According to PBEsol, Lu4N2O3 [C2/m, monoclinic] (remark: without LO-TO splitting) has a highest Γ-point phonon frequency of 707 cm^-1.
According to HSE06, magnesium vanadium oxide (MgVO3) [Cmcm, orthorhombic] (under biaxial strain of -0.8% in the (100) plane) has a frequency of the lowest Γ-point optical mode (negative values denote imaginary frequencies) of 94.27 cm^-1.